## Al3 In1 P2 Sb2 in Cm
DFT-HSE06 results
mean distance from Al to its 4 nearest neighbours: 2.536 Å
mean distance from In to its 4 nearest neighbours: 2.656 Å